Computed values

Within hybrid DFT (HSE06), WMoPd4 (P4/mmm) is found to have a DOS within ~0.2 eV of EF of 0.590 states/eV per atom.